Simulation summary

monoclinic MnAsSe4 [#12] by r²SCAN+rVV10 → formation energy per atom -0.35 eV atom⁻¹
orthorhombic Ga3Ni4Mg2 [#64] by r²SCAN → formation energy per atom -0.31 eV atom⁻¹
monoclinic SnBeAg2SeS3 [#8] by r²SCAN+rVV10 → formation energy per atom -0.48 eV atom⁻¹
Ag2Al2Se3S [C2] by r²SCAN → formation energy per atom -0.78 eV atom⁻¹
monoclinic ordered Sc0.125Ga0.875N [#8] by r²SCAN → formation energy per atom -0.77 eV atom⁻¹
CrB-type LaGa [Cmcm] by r²SCAN → formation energy per atom -0.69 eV atom⁻¹
trigonal CaSiTeO6 [#149] by r²SCAN → formation energy per atom -2.31 eV atom⁻¹
monoclinic Cu(C5H3O2N2)(N3) [#15] by r²SCAN+rVV10 → formation energy per atom -0.09 eV atom⁻¹